compound & system & theory & remark & electric quadrupole coupling constant C_Q of the O-17 nucleus [MHz] \\
\hline
InGaZnO$_4$ (amorphous) & O atom (bonded to 2 In and 1 Ga; 3.06 Å from the defect) at interstitial H (charge -1; as a hydroxyl; nearest metals Zn at 2.4 Å, Zn at 2.6 Å, In at 2.8 Å, In at 2.8 Å and In at 2.9 Å) & HSE06 on r2SCAN geometries & such values missed their lab check; a learned potential made the glass; it may ionize in a larger cell; metals trap two of the electrons, and in HSE06 such forms are almost never as stable as charge +1 & 5.25 \\